DFT results

Q: What does DFT-r2SCAN give for an H atom (of a hydroxyl; nearest O at 1.006 and 1.50 Å; its O has In at 2.15 Å (which has 5 O), In at 2.18 Å (7 O), In at 2.32 Å (5 O)) at interstitial H (charge -1; as a hydroxyl; nearest metals Ga at 2.4 Å, In at 2.5 Å, In at 2.7 Å, In at 2.7 Å and In at 2.8 Å) in amorphous indium gallium oxide with an atomic In:Ga ratio of 2:1 (remark: such values missed their lab check, which had only other elements; a learned potential made the glass; metals trap two of the electrons, and in HSE06 such forms are almost never as stable as charge +1)?
A: The ²H quadrupolar coupling constant (C_Q) is 0.168 MHz and the electric field gradient asymmetry parameter is 0.02.